layered lithium cobalt dioxide
functional: HSEsol
remark: the highest polar mode's
zone-center transverse-optic mode frequency ω$_{TO}$: 644 cm^-1

monoclinic VLaO$_4$ (P2$_1$/c, no. 14)
functional: PBE0
remark: the highest polar mode's
zone-center transverse-optic mode frequency ω$_{TO}$: 910 cm^-1

scheelite-type SrMoO4 (I41/a)
functional: BLYP
remark: the highest polar mode's
zone-center transverse-optic mode frequency ω$_{TO}$: 772 cm^-1

rock salt NbC
functional: PET-MAD, harmonic, on a structure that the potential relaxed and DFT didn't
zone-center transverse-optic mode frequency ω$_{TO}$: 411 cm^-1
lab value: zone-centre TO phonon 17 THz (zone-centre optical mode, TO and LO not distinguished)

rutile-type MnF$_2$
functional: r²SCAN+D3
remark: D3 may have made this false; the highest polar mode's
zone-center transverse-optic mode frequency ω$_{TO}$: 372 cm^-1

cubic SiP$_2$O$_7$ (Pa-3, no. 205)
functional: BLYP
remark: the highest polar mode's
zone-center transverse-optic mode frequency ω$_{TO}$: 1144 cm^-1

scheelite-type CaMoO4 (I41/a)
functional: HSE06
remark: the highest polar mode's
zone-center transverse-optic mode frequency ω$_{TO}$: 815 cm^-1

tausonite (TiSrO$_3$)
functional: PBE+D3
remark: the highest polar mode's
zone-center transverse-optic mode frequency ω$_{TO}$: 529 cm^-1